First-principles data

Crystal	Symmetry	System	Method	Electronic density of states at the Fermi energy, N(E_F) [states/(eV atom)]
NiAl	Pm-3m	randomly placed Pt atoms on Ni sites, 6.1 per 100 lattice sites, or 12% of the Ni sites	LDA on PBEsol geometries	0.38